amorphous TiSi2O6, one Ar atom, at one cell's bottleneck, in a ring of 1 Ti, 7 Si and 8 O atoms, centred 1.75 Å from the nearest atom of the undisturbed glass, closest contact Ar to O 2.66 Å / transition-state theory on r2SCAN+rVV10 (remark: not checked against measurements; a learned potential made the glass; uncertain by an order of magnitude or more; a real film may be far more permeable) / log10 permeability coefficient (mol m⁻¹ s⁻¹ Pa⁻¹) for that cell at 25 °C, dilute gas -34.9 / log10 permeability coefficient (mol m⁻¹ s⁻¹ Pa⁻¹) for that cell at 200 °C, dilute gas -27.2 / log10 permeability coefficient (mol m⁻¹ s⁻¹ Pa⁻¹) for that cell at 400 °C, dilute gas -23.4 / log10 permeability coefficient (mol m⁻¹ s⁻¹ Pa⁻¹) for that cell at 900 °C, dilute gas -19.4
amorphous SiC:H with a hydrogen content of 42 at.% (simulation cell Si$_{40}$C$_{44}$H$_{60}$), one He atom, at one cell's bottleneck, in a ring of 13 Si and 13 C atoms, centred 1.23 Å from the nearest atom of the undisturbed glass, closest contact He to H 1.78 Å / transition-state theory on r2SCAN+rVV10 (remark: not checked against measurements; the glass is a bond-switching model; uncertain by an order of magnitude or more; a real film may be far more permeable) / log10 permeability coefficient (mol m⁻¹ s⁻¹ Pa⁻¹) for that cell at 25 °C, dilute gas -24.0 / log10 permeability coefficient (mol m⁻¹ s⁻¹ Pa⁻¹) for that cell at 200 °C, dilute gas -20.1 / log10 permeability coefficient (mol m⁻¹ s⁻¹ Pa⁻¹) for that cell at 400 °C, dilute gas -18.0
Zr$_2$Al$_2$O$_7$ with an amorphous structure, one Ne atom / transition-state theory on PBE0-D3(BJ) on r2SCAN+rVV10 geometries (remark: not checked against measurements; a learned potential made the glass; uncertain by an order of magnitude or more; a real film may be far more permeable; in some cells counted from a lower form of the glass) / log10 permeability in mol/(m s Pa) at 25 °C (dilute-gas limit, median of 5 cells) -65.0 / log10 permeability in mol/(m s Pa) at 200 °C (dilute-gas limit, median of 5 cells) -46.2 / log10 permeability in mol/(m s Pa) at 400 °C (dilute-gas limit, median of 5 cells) -36.7
a-SiOₓ (x = 1.5, Si$_{44}$O$_{66}$ model), one NH3 molecule / transition-state theory on rev-vdW-DF2 on r2SCAN+rVV10 geometries (remark: not checked against measurements; the glass is a bond-switching model; for the intact gas, which may also react with the glass; uncertain by an order of magnitude or more; a real film may be far more permeable; in some cells a lower path may be missing, or the gas only turns or shifts at the saddle, or one of the path's saddles is unconfirmed, so the barrier may be too low) / log10 permeability in mol/(m s Pa) at 200 °C (dilute-gas limit, median of 5 cells) -24.5 / log10 permeability in mol/(m s Pa) at 400 °C (dilute-gas limit, median of 5 cells) -22.0 / log10 permeability in mol/(m s Pa) at 900 °C (dilute-gas limit, median of 5 cells) -19.1
GeS$_2$ with an amorphous structure, one Kr atom, at one cell's bottleneck, centred 1.85 Å from the nearest atom of the undisturbed glass, closest contact Kr to S 3.29 Å / transition-state theory on r2SCAN+rVV10 (remark: not checked against measurements; a learned potential made the glass; uncertain by an order of magnitude or more; a real film may be far more permeable) / log10 permeability coefficient (mol m⁻¹ s⁻¹ Pa⁻¹) for that cell at 25 °C, dilute gas -25.4 / log10 permeability coefficient (mol m⁻¹ s⁻¹ Pa⁻¹) for that cell at 200 °C, dilute gas -21.2 / log10 permeability coefficient (mol m⁻¹ s⁻¹ Pa⁻¹) for that cell at 400 °C, dilute gas -19.0
amorphous GeSe, one He atom, at one cell's bottleneck, centred 2.5 Å from the nearest atom of the undisturbed glass, closest contact He to Se 2.78 Å / transition-state theory on r2SCAN+rVV10 (remark: not checked against measurements; a learned potential made the glass; uncertain by an order of magnitude or more; a real film may be far more permeable) / log10 permeability coefficient (mol m⁻¹ s⁻¹ Pa⁻¹) for that cell at 25 °C, dilute gas -18.5 / log10 permeability coefficient (mol m⁻¹ s⁻¹ Pa⁻¹) for that cell at 200 °C, dilute gas -16.5 / log10 permeability coefficient (mol m⁻¹ s⁻¹ Pa⁻¹) for that cell at 400 °C, dilute gas -15.4
Si$_{22}$C$_{22}$O$_{33}$H$_{66}$ model of organosilicate glass (SiCOH) with a methyl-to-silicon ratio of 1, one Cl2 molecule / transition-state theory on r2SCAN on r2SCAN+rVV10 geometries (remark: not checked against measurements; the glass is a bond-switching model; for the intact gas, which may also react with the glass; uncertain by an order of magnitude or more; a real film may be far more permeable; in some cells what the saddle joins is unconfirmed, or the barrier is only a lower bound for its path, or a lower path may be missing, or one of the path's saddles is unconfirmed, so the barrier may be too low, or the top is approximate, as no saddle converged) / log10 permeability in mol/(m s Pa) at 25 °C (dilute-gas limit, median of 5 cells) -29.6 / log10 permeability in mol/(m s Pa) at 200 °C (dilute-gas limit, median of 5 cells) -24.4 / log10 permeability in mol/(m s Pa) at 400 °C (dilute-gas limit, median of 5 cells) -21.7
amorphous Al3O3N, one triplet O2 molecule / transition-state theory on r2SCAN+rVV10 (remark: not checked against measurements; a learned potential made the glass; the search can miss sites where the gas takes an electron or reacts; for the intact gas, which may also react with the glass; may be too low, as a cell with no path isn't counted; uncertain by an order of magnitude or more; a real film may be far more permeable; in some cells the gas reacts beyond the saddle, or the gas is partly an ion, which semilocal DFT favours, or some of the gas's spin passes to the glass, or the barrier is only a lower bound for its path, or a lower path may be missing) / log10 permeability in mol/(m s Pa) at 25 °C (dilute-gas limit, median of 4 cells) -92.6 / log10 permeability in mol/(m s Pa) at 200 °C (dilute-gas limit, median of 4 cells) -64.3 / log10 permeability in mol/(m s Pa) at 400 °C (dilute-gas limit, median of 4 cells) -49.9
borosilicate glass with four B to 15 Si (modelled as Si30B8O72), one N2 molecule, at one cell's bottleneck, in a ring of 6 Si, 2 B and 8 O atoms, centred 2.04 Å from the nearest atom of the undisturbed glass, closest contact N to O 2.47 Å / transition-state theory on r2SCAN+rVV10 (remark: not checked against measurements; the glass is a bond-switching model; uncertain by an order of magnitude or more; a real film may be far more permeable) / log10 permeability coefficient (mol m⁻¹ s⁻¹ Pa⁻¹) for that cell at 200 °C, dilute gas -27.0 / log10 permeability coefficient (mol m⁻¹ s⁻¹ Pa⁻¹) for that cell at 400 °C, dilute gas -23.4 / log10 permeability coefficient (mol m⁻¹ s⁻¹ Pa⁻¹) for that cell at 900 °C, dilute gas -19.7